DFT results

According to HSE06, neutral scandium on the copper site (Sc_Cu) in ScCu4Al [F-43m] (24-atom supercell, elemental reference states) (remark: doubtful: it includes the strain energy of another functional's geometry) has an E_form of 2.03 eV.